Calculated properties

amorphous Ge25S25Se25Te25 by DFT (r2SCAN) (remark: a learned potential made the glass) -> zero-frequency dielectric constant 12.1